First-principles data

Crystal & Symmetry & System & Functional & Result \\
\hline
GeCl$_2$Br$_2$ & C2/c, No. 15 & at 6 GPa & DD-RSH-CAM & computed energy gap 5.55 eV \\
Co$_3$W & P-6m2, No. 187 & - & LDA & net magnetization 0.79 μB/atom \\
ordered GeS$_{0.5}$Se$_{0.5}$Te & P2 & - & PBEsol & heat of formation -0.11 eV/atom \\
C$_{12}$H$_{10}$Cl$_2$HgN$_2$O$_4$ & P-1, No. 2 & -4.5% biaxial strain in the (001) plane & HSE06+D3 & computed energy gap 3.70 eV \\